First-principles data

1. AsSeCl in P2₁/m: rVV10 mean atomic volume 25.2 Å3/atom
2. MgTaRu2 in P4/mmm: LDA heat of formation -0.31 eV atom⁻¹
3. Sc₂Se₃ in Pnma, +3% (001) biaxial strain: PBEsol (remark: doubtful: the gap is so narrow that the bands may be crossed or inverted) theoretical lowest direct band-gap energy E_dir 0.033 eV; vs observed: unstrained Sc2Se3 (Fddd): band gap 2.13 eV
4. Cd₂Hg₂ZnS₅ in R3m, +0.75% (0001) biaxial strain: r²SCAN theoretical electronic band gap 0.59 eV
5. CaGe₃S₄ in Pm, +1.2% (010) biaxial strain: evGW0@r2SCAN theoretical electronic band gap 1.12 eV
6. Sr2ScAgO4 in P4/mmm: r²SCAN mean atomic volume 16.9 Å3/atom
7. HfSi in Cmcm: PBEsol (remark: without LO-TO splitting) ω_max(Γ) 419 cm-1
8. Ga₂S₂Te in I4₁md: r2SCAN0 mean atomic volume 25.6 Å3/atom
9. SrHOCl in P6₃mc: r²SCAN heat of formation -2.35 eV atom⁻¹
10. Ti₃W₂Ru in P4/mmm: r²SCAN heat of formation -0.21 eV atom⁻¹
11. SrCaTi₂O₆ in Imm2: r²SCAN mean atomic volume 11.6 Å3/atom
12. TaRhPtZn in I-4m2: HSE06 compression modulus 242 GPa
13. MgSc₂CAs in P4/mmm: PBEsol mean atomic volume 16.5 Å3/atom
14. WRu₃Al₂ in P4/mmm, -1% (100) biaxial strain: HISS mean atomic volume 13.4 Å3/atom
15. Al3BNP3 in Cm, at 2 GPa: optB88-vdW mean atomic volume 15.6 Å3/atom
16. La₂B₃C in Imm2: PBEsol DOS within ~0.2 eV of EF 0.378 states/eV per atom